Computed values

Formula	Symmetry	Theory	Volume [Å³/atom]
monoclinic HfZn3AlGa2	C2/m	SevenNet-0 (machine-learned potential)	18